DFT results

1. Ge$_4$SiC$_3$ (11$\bar{2}$0) (space group P3m1), 5.0 Å film: PW91 (remark: doubtful: it includes the strain energy of another functional's geometry) surface energy σ 0.85 J m⁻²
2. Cd$_3$ZnS$_2$Se$_2$ (010) (space group Cm), 4.1 Å film: LDA (remark: doubtful: it includes the strain energy of another functional's geometry) surface energy σ 0.47 J m⁻²
3. hcp Al (10$\bar{1}$0), 7.4 Å film: PET-MAD-S 1.6 (machine-learned potential) surface energy σ 0.96 J m⁻²; vs measured: Al (Fm-3m): mean surface energy 1.08 J/m² (polycrystal)
4. cotunnite (PbCl$_2$) (space group Pnma), (010)-oriented surface, 9.0 Å film: GGA-PBEsol surface energy σ 0.15 J m⁻²
5. La$_3$Pb$_7$ (100) (space group Cmmm), 9.5 Å film: PET-OMat-S (machine-learned potential) surface energy σ 0.55 J m⁻²
6. NiCu2Al3 (space group P-3m1), (10-10) surface, 3.6 Å film: PET-OMat-S (machine-learned potential) surface energy σ 1.47 J m⁻²
7. CdZn4Se5 (space group I-4m2), (100) surface, 6.2 Å film: SevenNet-l3i5 (machine-learned potential) surface energy σ 0.36 J m⁻²
8. NbZrCN (110) (space group P4/mmm), 4.5 Å film: r²SCAN (remark: doubtful: it includes the strain energy of another functional's geometry) surface energy σ 1.51 J m⁻²
9. WGeSi (110) (space group I4mm), 13.9 Å film: optB86b-vdW (remark: doubtful: it includes the strain energy of another functional's geometry) surface energy σ 2.28 J m⁻²
10. GeSiO$_4$ (100) (space group Pmn2$_1$), 7.0 Å film: LDA (remark: doubtful: it includes the strain energy of another functional's geometry) surface energy σ 2.93 J m⁻²
11. Li$_3$Ga$_2$ (0001) (space group R$\bar{3}$m), 9.2 Å film: WC (remark: doubtful: it includes the strain energy of another functional's geometry) surface energy σ 1.92 J m⁻²
12. WN (10$\bar{1}$0) (space group P6$_3$mc), 10.0 Å film: GGA-PBEsol surface energy σ 1.37 J m⁻²
13. Zr$_2$SiGe (010) (space group Pmn2$_1$), 21.0 Å film: r²SCAN (remark: doubtful: it includes the strain energy of another functional's geometry) surface energy σ 2.19 J m⁻²
14. FeNi4 (space group C2/m), (100) surface, 3.6 Å film: optB88-vdW (remark: doubtful: it includes the strain energy of another functional's geometry) surface energy σ 2.73 J m⁻²
15. AlN (110) (space group F$\bar{4}$3m), 7.7 Å film: GGA-PBEsol surface energy σ 2.45 J m⁻²
16. hcp Sc (0001), 10.2 Å film: PET-OMAD-S (machine-learned potential) surface energy σ 1.16 J m⁻²
17. BaSi (100) (space group Cmcm), 5.0 Å film: PBE+D3 (remark: doubtful: it includes the strain energy of another functional's geometry) surface energy σ 0.77 J m⁻²
18. SnPbGe$_2$ (11$\bar{2}$0) (space group P3m1), 4.5 Å film: PBE+D3(BJ) (remark: doubtful: it includes the strain energy of another functional's geometry) surface energy σ 0.57 J m⁻²
19. Mo4GaS8 (space group F-43m), (001) surface, 4.8 Å film: MACE-MPA-0 (machine-learned potential) surface energy σ 0.53 J m⁻²
20. wurtzite InN (10$\bar{1}$0), 12.4 Å film: revPBE+D3(BJ) (remark: doubtful: it includes the strain energy of another functional's geometry) surface energy σ 1.60 J m⁻²
21. PtCu (100) (space group C2/m), 10.6 Å film: MEAM (force field) surface energy σ 1.89 J m⁻²
22. TiNbSi2 (space group Immm), (010) surface, 4.5 Å film: rev-vdW-DF2 (remark: doubtful: it includes the strain energy of another functional's geometry) surface energy σ 1.42 J m⁻²
23. cubic CdTe (110) (space group F$\bar{4}$3m), 6.9 Å film: revPBE (remark: doubtful: it includes the strain energy of another functional's geometry) surface energy σ 0.14 J m⁻²
24. Cd2HgS2Te (space group P3m1), (11-20) surface, 6.4 Å film: GGA-PBEsol surface energy σ 0.29 J m⁻²